Calculated properties

Formula & Symmetry & Functional & Shear modulus [GPa] & Tensile modulus [GPa] \\
\hline
Mn9Co7 & Pm-3m & DFT-r2SCAN & 106 & 263 \\
B8O & Cm, no. 8 & r2SCAN+rVV10 & 200 & 460 \\